Calculations on the (010) surface of Ca5S4Se (C2/m) (4.0 Å film) with HSE12s yield a calculated bandgap of 3.56 eV. With DFT-LDA, we obtain for a 2D slab of CdHgAsBr (#51) (2 monolayers) a calculated bandgap of 0.95 eV.